CdTiSnSe4Br2(11-20) surface (P3m1, #156) by r2SCAN+rVV10 -> surface energy 0.5 J m-2
ordered Hf0.5Zr0.5N(10-14) surface (R-3m, #166) by DFT (r2SCAN) -> surface energy 1.6 J m-2
Ta5W4B2(111) surface (Pmmn, #59) by DFT (r2SCAN) -> surface energy 3.2 J m-2
(SF3)(BF4) (Pnma, #62), (201) surface plane by r2SCAN+rVV10 -> surface energy 0.2 J m-2
CsAu4Ga4(100) surface (I4/m, #87) by DFT (r2SCAN) -> surface energy 0.6 J m-2
Mg4SiAs(110) surface (Cmmm, #65) by DFT (r2SCAN) (remark: perhaps lowered by a distortion) -> surface energy 0.4 J m-2
Sr3Ge2P2(20-1) surface (P21/m, #11) by r2SCAN+rVV10 -> surface energy 0.6 J m-2
Pb2GeTa4O13(010) surface (P1, #1) by DFT (r2SCAN) -> surface energy 1.0 J m-2
SrPb3O(001) surface (P4/nmm, #129) by DFT (r2SCAN) -> surface energy 0.1 J m-2
L12 LaSn3 (Pm-3m), (221) surface by DFT (r2SCAN) -> surface energy 0.6 J m-2
Fe2RuTe3Se3 (P212121), (010) surface, no spin by r2SCAN+rVV10 -> surface energy 1.1 J m-2
CsVN2(010) surface (Immm, #71) by DFT (r2SCAN) -> surface energy 0.2 J m-2
TiNbRu2(111) surface (Pm-3m, #221) by DFT (r2SCAN) -> surface energy 2.6 J m-2
Hg2Sn (P-3m1), (11-21) surface by r2SCAN+rVV10 -> surface energy 0.5 J m-2
NOF3(12-32) surface (R3m, #160) by r2SCAN+rVV10 -> surface energy 0.1 J m-2
C4H11NBr2(100) surface (Pnma, #62) by r2SCAN+rVV10 -> surface energy 0.2 J m-2